Simulation summary

## reaction NiCp(NO)* → Ni(Cp)* + NO* on Ni-terminated δ-Ni2Si(100) (axes b < a < c) precovered with 22.9 Ni per nm², 1.05 nm² cell
harmonic transition-state theory on r²SCAN+rVV10//rev-vdW-DF2 results
remark: the same calculation in rev-vdW-DF2 missed its lab check on clean surfaces' barriers; may include the slab's own magnetism; the barrier may be too high, as the path starts above the reactants' lowest state; the program warned about an electronic state; only an estimate, as no saddle converged; may be too fast, as any rise to the separated fragments isn't counted
log10 kf(200 °C) in s⁻¹: 7.2
log10 kf(300 °C) in s⁻¹: 8.3
log10 kf(400 °C) in s⁻¹: 9.1

## amorphous oxide with a metal composition of In:Ga:Zn = 4:2:3, In atom (bonded to 6 O; 3.86 Å from the defect) at an O vacancy holding one H (charge -1; as H on metal; the missing O was bonded to 1 In, 1 Ga and 1 Zn; nearest metals Ga at 1.8 Å, Zn at 2.5 Å, In at 2.6 Å, Zn at 3.0 Å and In at 3.5 Å)
HSE06 on r²SCAN geometries results
remark: such values missed their lab check, which had only other elements; a learned potential made the glass; it may ionize in a larger cell; metals trap two of the electrons, and in HSE06 such forms are almost never as stable as charge +1
¹¹⁵In quadrupolar coupling constant C_Q: 130 MHz

## S_C + H near the SiO2/4H-SiC interface on the (11-20) face, 2.2 Å into the 4H-SiC from interface 1
r2SCAN meta-GGA results
remark: one site in one model; one charge is only metastable; the same calculation in HSE06 missed its lab check
+1/0 CTL referenced to the 4H-SiC VBM: 2.66 eV

## MgAl2O4 spinel [Fd-3m], interstitial Au
G0W0 from r²SCAN + r²SCAN relaxation energies results
remark: a lower state may be missing; spin-orbit coupling matters here, and is left out; less sure for a partly filled d or f shell; the host's gap may be too narrow; not converged with the cell's size; not checked against measurements
charge-state transition level (2+/+) referenced to the VBM: 2.00 eV
charge-state transition level (+/−) referenced to the VBM: 6.32 eV

## gaseous Se(SiMe3), name: (trimethylsilyl)selenium
binary-encounter-Bethe (BEB) theory on G0W0 levels//ωB97X-D3(BJ) results
remark: not checked against measurements
electron-impact total ionization cross section (TICS) at 70 eV: 17.7 Å²
electron-impact total ionization cross section (TICS) at 100 eV: 16.7 Å²
electron-impact total ionization cross section (TICS) at 200 eV: 12.6 Å²
electron-impact total ionization cross section (TICS) at 500 eV: 7.10 Å²
electron-impact total ionization cross section (TICS) at 1000 eV: 4.23 Å²

## amorphous Ga-Zn-O with Ga:Zn = 1:5, O atom (bonded to 4 Zn; 3.87 Å from the defect) at an O vacancy holding two H (charge +2; as one H on metal and a hydroxyl; the missing O was bonded to 4 Zn; nearest metals Zn at 1.9 Å, Zn at 2.0 Å, Zn at 2.4 Å, Zn at 2.7 Å and Zn at 3.5 Å)
HSE06 on r²SCAN geometries results
remark: such values missed their lab check; a learned potential made the glass
¹⁷O quadrupolar coupling constant C_Q: -2.76 MHz

## one O atom on free-standing graphene with a V6 pore whose 6 edge carbons are each capped by one F
rev-vdW-DF2 on r²SCAN+rVV10 geometries results
remark: r2SCAN+rVV10 missed the one such barrier measured; partly strain, at r2SCAN+rVV10's lattice constant
energy at the permeation saddle point (free-atom limit taken as zero): -2.08 eV
transition-state energy for crossing the sheet vs. ½ O2: 0.99 eV
energy at the transition state for passing through, with respect to adsorption on the pristine sheet: 0.10 eV

## aluminum cluster (n = 2) on a monolayer MoTe2 support, lowest form found, unreacted with the surface
rev-vdW-DF2 results
remark: the same calculation in r2SCAN+rVV10 missed its lab check
binding energy per atom relative to isolated adatoms (positive = bound): 0.23 eV
energy required to detach a single atom from the cluster onto the bare surface as an isolated adatom: 0.46 eV
excess energy per atom relative to the bulk metal: 1.79 eV
E_bind per atom, free-atom reference (positive = stable): 1.56 eV

## free-standing ZrO2 slab (parent phase: antipolar orthorhombic Pbca, orientation: (100), cation layers: 6), indexed on a 10.1 × 5.3 × 5.1 Å cell, at -3% biaxial strain, bare
r²SCAN+rVV10 results
remark: not checked against measurements; it may have no barrier to the lower form; only metastable
average bond length d_avg of O coordinated to 2 metal atoms at the surface with higher E_vac: 2.01 Å
average Bader charge of O bonded to 2 cations at the surface with the higher vacuum level: -1.27 e
average bond length d_avg of O coordinated to 3 metal atoms at the surface with higher E_vac: 2.09 Å
average Bader charge of O bonded to 3 cations at the surface with the higher vacuum level: -1.32 e
average bond length d_avg of O coordinated to 4 metal atoms at the surface with higher E_vac: 2.24 Å
average Bader charge of O bonded to 4 cations at the surface with the higher vacuum level: -1.34 e

## a-Al2O3 on a-InGa3Zn2O8, Ga atom (bonded to 4 O at 1.85 to 1.92 Å and 1 H at 1.95 Å; bonded to the added H; 1.0 Å into the amorphous InGa3Zn2O8 from the interface) at an O vacancy with added 2 H (charge +2; 0.1 Å into the amorphous Al2O3 from the interface) in a stack
HSE06 ΔSCF results
remark: atoms' shifts narrowly missed their lab check; one small model of the interface; includes a wider rearrangement of the stack
Ga 2p core-level shift with respect to the mean binding energy in the interior of a-InGa3Zn2O8 without the defect: 0.60 eV

## reaction MoF6(g) + 2 NH3(g) → MoN(s) + 1/2 N2(g) + 6 HF(g)
rev-vdW-DF2 results
remark: this method missed its lab check, putting depositions too far uphill
reaction energy without zero-point or thermal corrections: 1.98 eV
reaction free energy at 200 °C with each gas at 1 bar: -0.50 eV
reaction free energy at 300 °C with each gas at 1 bar: -0.96 eV
reaction free energy at 400 °C with each gas at 1 bar: -1.43 eV

## zircon-type ZrSiO4, H–La complex (H_i–La_Zr), charge +2, spin 1, about C1 symmetry, nucleus: La with 8 O at 2.32 to 2.48 Å and 1 H at 2.67 Å, part of the defect, 4.73 Å from the atom with the most spin
PBEsol on HSE06 geometries results
remark: the defect's images may have set the spin's place
net spin within the atom's Voronoi cell: 0.018 electrons